HSE06 ΔSCF on r2SCAN geometries gives an O atom (of a hydroxyl; neighbours Ga at 2.05 Å (which has 6 O), In at 2.15 Å (6 O); H at 0.973 Å; 0.97 Å from the defect) at interstitial H (charge +1; as a hydroxyl; nearest metals Ga at 2.2 Å, In at 2.6 Å, In at 3.0 Å, Ga at 3.1 Å and In at 3.2 Å) in a-InGaO (In:Ga = 3:1) (remark: a learned potential made the glass; without the cell's charged background, about 0.2 eV higher per unit of positive charge) an O 1s core-level shift (CLS) from the mean O binding energy in the pristine film of 1.45 eV.
r2SCAN ΔSCF predicts that the La_Zr–Ge_Zr center in m-zirconium(IV) oxide (charge -1, atom: O with 3 Zr at 2.03 to 2.10 Å, 3.0 Å from the defect) (remark: such values missed their lab check) has an O 1s BE shift referenced to the same crystallographic site in the pristine host of -0.90 eV, an O 1s core-level shift with respect to the site-averaged pristine bulk value of -0.67 eV, an initial-state term of ΔE_B(O 1s) (defective minus perfect crystal, same site) of -0.91 eV and a screening contribution to the O 1s binding-energy shift with respect to the corresponding site in the pristine crystal of 0.01 eV.
PBEsol ΔSCF on r2SCAN+rVV10 geometries predicts that an O atom (in C5H7O2; bonded to C, and to Ir of the surface; O-C 1.26 Å, O-surface Ir 2.16 Å) of the adsorbed product of the step Cu(acac)2 → Cu(acac)* + acac* on bare Ir(111) surface (at a coverage of 0.98/nm²) (remark: not checked against measurements; the product may have lower forms) has an E_B(O 1s) + Φ(adsorbate-free surface) − E_B(O 1s of O bonded to 2 H in gas-phase H2O) of -3.15 eV.
LAK ΔSCF on r2SCAN geometries predicts that an O atom (of a hydroxyl; neighbours Ga at 1.90 Å (which has 4 O), Ga at 2.06 Å (5 O); H at 0.977 Å; 0.98 Å from the defect) at interstitial H (charge +1; as a hydroxyl; nearest metals Ga at 2.4 Å, Ga at 2.6 Å, Ga at 2.9 Å, Ga at 2.9 Å and In at 3.1 Å) in a-InGaO (In:Ga = 1:5) (remark: a learned potential made the glass; includes a lasting rearrangement of the glass; without the cell's charged background, about 0.2 eV higher per unit of positive charge) has an O 1s core-level shift (CLS) from the mean O binding energy in the pristine film of 1.61 eV.
HSE06 ΔSCF predicts that an O atom (bonded to 2 Al at 1.77 to 1.88 Å and 1 Ga at 1.85 Å; 4.7 Å from the defect's centre; 0.5 Å into the amorphous Al2O3 from the interface) at an O vacancy (charge 0; 1.4 Å into the amorphous InGaZn4O7 from the interface) in a stack of amorphous Al2O3 on amorphous InGaZn4O7 (remark: atoms' shifts narrowly missed their lab check; one small model of the interface) has an O 1s binding energy shift with respect to the same atom without the defect of -0.01 eV.
PBEsol ΔSCF on r2SCAN+rVV10 geometries gives an O atom (bonded to H and C; donating an H bond to O) of intact adsorbed acetic acid on bare β-Ga2O3 (010) surface (at a coverage of 0.73/nm²) (remark: not checked against measurements; the surface is metastable, as it has a lower form; at best metastable, as a reacted form is lower; a bond of the surface opens) an O 1s core-level shift with respect to the O atom bound to H and C in gaseous AcOH of -2.61 eV.
PBEsol ΔSCF on r2SCAN+rVV10 geometries predicts that an O atom (in CH3O; bonded to C, and to 3 Ru of the surface) of the adsorbed product of the step MeOH → OMe* + H* (MeOH dissociates at a bond to H) on Ru(0001), with a quarter layer of O in hcp hollows (2×2) (coverage 0.99 per nm²) (remark: not checked against measurements; the product may have lower forms) has a core-level O 1s binding-energy shift (relative to O bonded to H and C in gaseous MeOH, after adding the adsorbate-free surface's work function) of -2.22 eV.
r2SCAN ΔSCF on HSE06 geometries gives an O atom (bonded to 2 Si at 1.63 to 1.64 Å with an angle of 136°; 5.8 Å from the defect's centre; 1.5 Å into the amorphous SiO2 from the SiO2/HfO2 interface nearest the channel's lower face) at interstitial H (charge +1; 0.2 Å into the amorphous SiO2 from the SiO2/HfO2 interface nearest the channel's lower face) in a stack of HfO2 on Si(110) with an interfacial SiO2 layer (remark: atoms' shifts narrowly missed their lab check; one small model of the interface) an O 1s binding energy shift with respect to the same atom without the defect of 0.10 eV.
HSE06 ΔSCF on r2SCAN geometries predicts that an O atom (neighbours Ga at 1.96 Å (which has 4 O), Ga at 1.96 Å (4 O), In at 2.19 Å (5 O), Zn at 2.21 Å (5 O); 3.25 Å from the defect) at interstitial H (charge -1; as H on metal; nearest metals In at 1.8 Å, In at 3.0 Å, Ga at 3.1 Å, Ga at 3.2 Å and Ga at 3.2 Å) in amorphous indium gallium zinc oxide with an atomic ratio of In:Ga:Zn = 1:4:1 (remark: not checked against measurements; a learned potential made the glass; usually not the lowest form at this charge; includes a lasting rearrangement of the glass; without the cell's charged background, about 0.2 eV higher per unit of positive charge) has an O 1s core-level shift (CLS) from the mean O binding energy in the pristine film of 0.20 eV.
r2SCAN ΔSCF on HSE06 geometries predicts that an O atom (bonded to 2 Si at 1.64 Å with an angle of 149°; 1.6 Å from the defect's centre; at the Si/SiO2 interface at the channel's lower face) at a Si dangling bond (backed by two Si and one O) (charge 0; spin moment 1 μB; 0.5 Å into the Si from the Si/SiO2 interface at the channel's lower face) in a stack of ZrO2 on Si(001) with an interfacial SiO2 layer (remark: atoms' shifts narrowly missed their lab check; one small model of the interface; the mean of any spin-split line) has an O 1s binding energy shift with respect to the same atom without the defect of -0.08 eV.
r2SCAN ΔSCF on HSE06 geometries predicts that an O atom (bonded to 2 Si at 1.60 to 1.62 Å with an angle of 159°; 3.9 Å from the defect's centre; 1.9 Å into the amorphous SiO2 from the interface) at a Si dangling bond (backed by three Si, a centre of the Pb family) (charge -1; 0.6 Å into the Si from the interface) in a stack of (111)Si/SiO2 structure (model no. 2) (remark: atoms' shifts narrowly missed their lab check; one small model of the interface) has an O 1s binding energy shift with respect to the same atom without the defect of -0.48 eV.
HSE06 ΔSCF gives an O atom (bonded to 1 H at 0.97 Å, 2 Zn at 1.97 to 2.00 Å and 1 In at 2.44 Å; bonded to the added H; 1.1 Å into the amorphous InGaZnO4 from the interface) at an O vacancy with added H (charge +3; 0.3 Å into the amorphous InGaZnO4 from the interface) in a stack of bilayer model 2 of a-SiO2 on top of a-InGaZnO4 (remark: atoms' shifts narrowly missed their lab check; one small model of the interface; includes a wider rearrangement of the stack; atoms move off their sites; the passivant doesn't stay bonded at the defect) an O 1s binding energy shift with respect to the same atom without the defect of 3.57 eV.